PBEsol predicts that CdMg5O6 (space group R3) has a density of 3.647 g/cm³, a mean distance to the nearest neighbour of 1.989 Å, a lattice constant a of 5.781 Å, a lattice constant c of 15.57 Å and a mean distance from Mg to its 4 nearest neighbours of 1.984 Å.